Calculated properties

Compound, Space group, Case, Theory, Remark, Distance between the Al-N neighbours that the load stretches most (at 0% shear strain) [Å], Distance between the Al-N neighbours that the load stretches most (at 1.4% shear strain) [Å], Distance between the Al-N neighbours that the load stretches most (at 3.5% shear strain) [Å], Distance between the Al-N neighbours that the load stretches most (at 7% shear strain) [Å], Distance between the Al-N neighbours that the load stretches most (at 10.5% shear strain) [Å], Distance between the Al-N neighbours that the load stretches most (at 14% shear strain) [Å]
AlN, P63mc, "ordered alloy with S on 1 of 8 N sites, wurtzite structure, neutral Al8N7S cell of symmetry P3m1, in shear on (10-10) along [-12-10], other stresses relaxed", r²SCAN, "run without spin, though a magnetic state lies lower at the highest stress", 1.893, 1.896, 1.901, 1.910, 1.921, 1.934